Computed values

## reaction Rh(hfac)(CO)2* + O* → Rh(CF3C(O)CC(CF3)O)(CO)2* + OH* on Rh(211), hfac: hexafluoroacetylacetonate
r2SCAN+rVV10//rev-vdW-DF2 results
remark: the same calculation in rev-vdW-DF2 missed its lab check; the slab's lower magnetic state isn't used
activation energy relative to the separately adsorbed reactants: 1.94 eV

## reaction MoCp(CO)2(NO)* + O* → Mo(CO)2(NO)* + cyclo[CH(O)CHCHCHCH]* on Mo(321)
rev-vdW-DF2 results
remark: this method missed its lab check; only an estimate, as no saddle converged
activation energy relative to the separately adsorbed reactants: 6.30 eV

## surface reaction Me-amd(ads) + CH3CH2OH(ads) → HMe-amd(ads) + CH3CH2O(ads) on Ni(111), HMe-amd: N,N'-dimethylacetamidine, Me-amd: N,N'-dimethylacetamidinate
r2SCAN+rVV10//rev-vdW-DF2 results
remark: the same calculation in rev-vdW-DF2 missed its lab check
activation energy relative to the separately adsorbed reactants: 0.32 eV

## the reaction CH3NC(CH2)O* + O* → CH3NC(CH)O* + OH* on Ru(10-11)
rev-vdW-DF2 results
remark: this method missed its lab check
activation energy relative to the separately adsorbed reactants: 1.41 eV

## reaction Pt(acac)2* + H* → Pt(acac)* + Hacac* on Si-terminated PtSi(011) (axes b < a < c), Hacac: acetylacetone (enol), acac: acetylacetonate
RPBE//rev-vdW-DF2 results
remark: a much lower path may exist; DFT didn't follow the whole path
activation energy relative to the separately adsorbed reactants: 1.97 eV

## reaction Ta((CH3)3CN)(N(CH3)2)3* + H* → Ta((CH3)3CN)(N(CH3)2)2* + HN(CH3)2* on Al-terminated Al3Ta(110)
r2SCAN+rVV10//rev-vdW-DF2 results
remark: the same calculation in rev-vdW-DF2 missed its lab check
activation energy relative to the separately adsorbed reactants: 1.23 eV

## Al(C2H5)3* + IrF6* → Al(C2H5)3F* + IrF5* step on the (110) surface of IrAl with mixed Al/Ir termination
RPBE//rev-vdW-DF2 results
remark: a bond is so stretched that an adsorbate may be little more than its pieces; the surface itself rearranges; the barrier may be far too high, as the path may not begin at the reactant's lowest pose; only an estimate, as no saddle converged
activation energy relative to the separately adsorbed reactants: 0.66 eV

## the reaction Ir(EtCp)(chd)* + H* → Ir(chd)* + EtCpH* on Ir(111), EtCpH: 1-ethylcyclopentadiene, chd: 1,3-cyclohexadiene
optB88-vdW//rev-vdW-DF2 results
remark: the same calculation in rev-vdW-DF2 missed its lab check; the path may rise further; only an estimate, as no saddle converged
activation energy relative to the separately adsorbed reactants: 1.38 eV

## CH3OH* + F* -> CH3O* + HF* on W (110)
optB88-vdW//rev-vdW-DF2 results
remark: the same calculation in rev-vdW-DF2 missed its lab check; a lower minimum lies just before the saddle
activation energy relative to the separately adsorbed reactants: 0.46 eV

## formation of Al(CH3CH(CH2)CH3)2F* and TiF3* from Al(CH3CH(CH2)CH3)2* and TiF4* on the Al termination of Al3Ti(110)
optB88-vdW//rev-vdW-DF2 results
remark: the same calculation in rev-vdW-DF2 missed its lab check; the barrier may be too low, as DFT didn't follow the whole path
activation energy relative to the separately adsorbed reactants: 1.12 eV

## reaction of adsorbed AlH(CH3)2Cl with adsorbed Ti(CH3)Cl2 to give adsorbed Ti(CH3)2Cl2 and adsorbed AlH(CH3)Cl on Al-terminated γ-TiAl(110)
r2SCAN+rVV10//rev-vdW-DF2 results
remark: the same calculation in rev-vdW-DF2 missed its lab check; a bond is so stretched that an adsorbate may be little more than its pieces; the energy of spin polarization is rev-vdW-DF2's; close to its periodic image, so may depend on the cell's size; a lower path, on which other bonds change too, may exist; the barrier may be far too high, as the path may not begin at the reactant's lowest pose; only an estimate, as no saddle converged; the slab's lower magnetic state isn't used
activation energy relative to the separately adsorbed reactants: 0.89 eV

## conversion of adsorbed MoF6 and adsorbed SiCl3 into adsorbed MoF5 and adsorbed SiCl3F on Si-terminated tetragonal MoSi2(112)
RPBE//rev-vdW-DF2 results
remark: the path may rise further; only an estimate, as no saddle converged; further bonds break past the saddle
activation energy relative to the separately adsorbed reactants: 1.29 eV